formula & space group & method & electron density-of-states effective mass [m_0] & conduction-band effective DOS at 300 K [per cm³] & E(next same-spin CB) − E(lowest CB) [eV] & effective hole mass [m_0] & DOS effective mass m*_DOS (holes) [m_0] & hole effective density of states (Nv) at 300 K [per cm³] \\
\hline
monoclinic Na3TbMo2O6 & C2/m, No. 12 & r2SCAN+U & 0.44 & 7.3e+18 & 0.52 & 4.3 & 6.1 & 3.7e+20 \\